{"compound": "Mo2IrB2(221) slab", "space_group": "#58", "system": "terminated by B over Mo2B", "method": "r2SCAN meta-GGA", "mean in-plane tensile surface stress [N/m]": 4.6}
{"compound": "Sc2RhCuGa4(102) slab", "space_group": "#38", "system": "terminated by half a plane of Sc over Sc and 2 Ga", "method": "r2SCAN meta-GGA", "E_vac − EF [eV]": 3.20}
{"compound": "inverse spinel zinc orthostannate", "space_group": "#74", "system": "substitutional N on the O site (NO), lattice site 8i, frac. coords [0.23, 0.25, 0.0]", "method": "r2SCAN with HSE06 band edges", "acceptor ionization energy (−1/0) [eV]": 1.55, "Ec − ε(−1/0) [eV]": 1.26}
{"compound": "ZnAlPSe", "space_group": "#160", "system": "substitutional Li on the Zn site (LiZn), under the most favorable growth conditions for the defect", "method": "r2SCAN with HSE06 band edges", "remark": "further charges may be stable", "formation energy with the Fermi level at midgap [eV]": 0.49}
{"compound": "Ti2PtAuAl2", "space_group": "P-6m2", "system": "(10-12) surface, ending in PtAl over Ti and, on the other side, ending in AuAl over Ti", "method": "r2SCAN meta-GGA", "mean surface energy γ [J/m²]": 1.66, "average isotropic surface stress (positive = tensile) [N/m]": 1.9}
{"compound": "4H-silicon carbide", "system": "Al–O defect pair (Al(Si)–O(i))", "method": "r2SCAN meta-GGA", "metastable ε(−3/−2) − Ev [eV]": 1.72}
{"compound": "Y3PO3", "space_group": "#12", "system": "diffusion of interstitial Y, ion charge: 3, path: the easiest", "method": "r2SCAN on a learned potential's paths", "migration barrier [eV]": 0.83}
{"compound": "Sr2RhF7", "space_group": "P21/c", "system": "(102) surface, ending in F over 4 F and SrRh", "method": "r2SCAN meta-GGA", "displacement of surface fluorine atoms away from the middle of the slab [angstrom]": -0.43}
{"compound": "molybdenum sulfide selenide", "space_group": "#164", "system": "substitutional Nb on the Mo site (NbMo), under the most favorable growth conditions for the defect", "method": "r2SCAN+rVV10 with HSE06 band edges", "energy of formation for net charge 0 with the electron chemical potential at the VBM [eV]": 0.25, "energy of formation for net charge -1 with the electron chemical potential at the VBM [eV]": 0.34}
{"compound": "CuAu-I ordered InGaAs2", "space_group": "P-4m2", "system": "C on As's site next to Sn on In's site, an ordered alloy", "method": "HSE06 hybrid DFT", "remark": "shallow levels aren't counted", "only stable charge state [e]": 0}
{"compound": "Sr2NiPt", "space_group": "R3m", "method": "r2SCAN+rVV10", "monolayer thickness between outermost atomic centers [angstrom]": 3.85, "layer strain upon isolation from the bulk [%]": 1.2, "layer-to-layer distance in the crystal [angstrom]": 7.87, "shortest interlayer contact distance d_min [angstrom]": 4.59}
{"compound": "cubic calcium fluoride", "system": "La–H defect pair (La(Ca)–H(i))", "method": "PBE0", "remark": "the host may rearrange around La_Ca–H_i(-1)", "acceptor ionization energy (−1/0) [eV]": 9.30}
{"compound": "diamond (carbon)", "system": "interstitial Mn atom (Mn(i)), under the most favorable growth conditions for the defect", "method": "r2SCAN with HSE06 band edges", "energy of formation for net charge +2 with the electron chemical potential at the VBM [eV]": 13.80, "energy of formation for net charge +1 with the electron chemical potential at the VBM [eV]": 13.29, "energy of formation for net charge 0 with the electron chemical potential at the VBM [eV]": 15.21, "energy of formation for net charge -1 with the electron chemical potential at the VBM [eV]": 18.71, "energy of formation for net charge -2 with the electron chemical potential at the VBM [eV]": 23.85}
{"compound": "GaAl7N8", "space_group": "Cm", "system": "Si on Al's site, site 4b at 0.25 0.25 0.5, in the growth that favours it most", "method": "r2SCAN with HSE06 band edges", "remark": "further charges may be stable", "energy of formation for net charge +1 with the electron chemical potential at the VBM [eV]": -2.72, "energy of formation for net charge -1 with the electron chemical potential at the VBM [eV]": 8.24}
{"compound": "CsPbBiS3", "space_group": "#11", "method": "r2SCAN+rVV10", "calculated minimum direct band gap [eV]": 1.84, "calculated Eg (with SOC) [eV]": 1.12}
{"compound": "ZrS2", "space_group": "R-3m", "system": "Al on Zr's site", "method": "r2SCAN+rVV10 with HSE06 band edges", "remark": "further charges may be stable", "ε(−1/+1) − Ev [eV]": 0.29, "Ec − ε(−1/+1) [eV]": 1.34}